Calculated properties

[optB88-vdW] InAlTe2 (space group R-3m): elastic modulus C33 = 43.48 GPa, elastic modulus C44 = 21.73 GPa, Poisson's ratio (Voigt–Reuss–Hill average) = 0.286, polycrystalline longitudinal sound velocity = 3.353 km s⁻¹, vt (polycrystal) = 1.835 km s⁻¹, Debye temperature ΘD from the average sound velocity = 195.7 K
[DFT-r2SCAN] SrAu3Ni2 (space group P6/mmm): elastic modulus C33 = 211.1 GPa, elastic modulus C44 = 57.54 GPa, largest on-site spin moment = 0.281 Bohr magnetons, Poisson's ratio (Voigt–Reuss–Hill average) = 0.317, polycrystalline longitudinal sound velocity = 3.895 km s⁻¹, vt (polycrystal) = 2.017 km s⁻¹
[rVV10] trigonal TaWNb2S8 (space group P3m1): elastic modulus C33 = 58.66 GPa, elastic modulus C44 = 6.93 GPa, Poisson's ratio (Voigt–Reuss–Hill average) = 0.298
[DFT-r2SCAN] tetragonal Sr4As2O (space group I4mm): elastic modulus C33 = 97.19 GPa, elastic modulus C44 = 31.68 GPa, Poisson's ratio (Voigt–Reuss–Hill average) = 0.218, polycrystalline longitudinal sound velocity = 4.720 km s⁻¹, vt (polycrystal) = 2.836 km s⁻¹, Debye temperature ΘD from the average sound velocity = 309.1 K
[DFT-r2SCAN] Ni4CoAl5 (space group P4/mmm): elastic modulus C33 = 226.0 GPa, elastic modulus C44 = 135.0 GPa, Poisson's ratio (Voigt–Reuss–Hill average) = 0.300, polycrystalline longitudinal sound velocity = 6.914 km s⁻¹, vt (polycrystal) = 3.697 km s⁻¹, Debye temperature ΘD from the average sound velocity = 542.5 K
[DFT-PBEsol] tetragonal NbCo3Si5 (space group I-4m2): elastic modulus C33 = 287.6 GPa, elastic modulus C44 = 86.75 GPa, Poisson's ratio (Voigt–Reuss–Hill average) = 0.307, polycrystalline longitudinal sound velocity = 7.347 km s⁻¹, vt (polycrystal) = 3.878 km s⁻¹, Debye temperature ΘD from the average sound velocity = 544.7 K
[DFT-HSE06] tetragonal Al2S3 (space group I4_1md): elastic modulus C33 = 58.65 GPa, elastic modulus C44 = 22.96 GPa, Poisson's ratio (Voigt–Reuss–Hill average) = 0.237, polycrystalline longitudinal sound velocity = 5.465 km s⁻¹, vt (polycrystal) = 3.209 km s⁻¹, Debye temperature ΘD from the average sound velocity = 366.9 K
[vdW-DF] Li3MoO3H3 (space group R3): elastic modulus C33 = 66.83 GPa, elastic modulus C44 = 12.60 GPa, Poisson's ratio (Voigt–Reuss–Hill average) = 0.304, polycrystalline longitudinal sound velocity = 5.141 km s⁻¹, vt (polycrystal) = 2.728 km s⁻¹, Debye temperature ΘD from the average sound velocity = 413.2 K
[DFT-HSE06] Mg2CoAl (space group P63/mmc): elastic modulus C33 = 88.27 GPa, elastic modulus C44 = 40.93 GPa, Poisson's ratio (Voigt–Reuss–Hill average) = 0.328, polycrystalline longitudinal sound velocity = 5.934 km s⁻¹, vt (polycrystal) = 3.004 km s⁻¹, Debye temperature ΘD from the average sound velocity = 395.2 K
[DFT-r2SCAN] rhombohedral HgInPSe (space group R3m): elastic modulus C33 = 113.1 GPa, elastic modulus C44 = 20.01 GPa, Poisson's ratio (Voigt–Reuss–Hill average) = 0.324, polycrystalline longitudinal sound velocity = 3.736 km s⁻¹, vt (polycrystal) = 1.906 km s⁻¹, Debye temperature ΘD from the average sound velocity = 210.9 K
[DFT-HSE06] Zr4PtIn3 (space group P4/mmm): elastic modulus C33 = 164.8 GPa, elastic modulus C44 = 69.40 GPa, Poisson's ratio (Voigt–Reuss–Hill average) = 0.306, polycrystalline longitudinal sound velocity = 4.452 km s⁻¹, vt (polycrystal) = 2.354 km s⁻¹, Debye temperature ΘD from the average sound velocity = 284.4 K
[DFT-PBEsol] AgNi3Al4 (space group P4/mmm): elastic modulus C33 = 199.8 GPa, elastic modulus C44 = 104.9 GPa, Poisson's ratio (Voigt–Reuss–Hill average) = 0.318, polycrystalline longitudinal sound velocity = 6.159 km s⁻¹, vt (polycrystal) = 3.180 km s⁻¹, Debye temperature ΘD from the average sound velocity = 454.1 K